Simulation summary

[r2SCAN+rVV10] hydroxylated β-Ga2O3(010), with 5.8 terminal OH and 5.8 bridging OH per nm², surface Ga atom (bonded to 5 O, and to O of the adsorbate; 1.8 Å below the adsorbate-free surface's top heavy atom) beside the adsorbed product of the step O-GaMe2* + N2O → O-GaMe(OMe)* + N2 (earlier: GaMe3 binds at O-H and loses Me as CH4), coverage 0.73 per nm² (remark: the product may have lower forms): smallest bond length d(Ga–O) = 1.89 angstrom, largest bond length d(Ga–O) = 2.08 angstrom, interatomic distance of the Ga-O bond (substrate to adsorbate) = 2.13 angstrom